Calculated properties

compound  case  method  Zn–Cl bond length [Å]  Zn–O_OH distance [Å]  r_min(Zn–O_water) [Å]  largest Zn–O_w bond distance [Å]
aqueous [ZnCl(OH)(H2O)2] complex  distorted tetrahedral, singlet  B3LYP-D4/C-PCM with no outer waters  2.245  1.897  2.096  2.106